Computed values

We ran r2SCAN+D3(BJ) on a F dopant on an O site (next to 1 Mg and 3 Sn) in ZnSn2Mg3O6 [Pm] (1 out of 24) and found that its energy of substitution is 0.2 eV.